First-principles data

* TMG on clean Ru(0001), coverage 0.99 per nm², intact: rev-vdW-DF2 (remark: at best metastable, as a reacted form is lower in r2SCAN+rVV10) shortest adsorbate–surface Ga–Ru distance 2.60 Å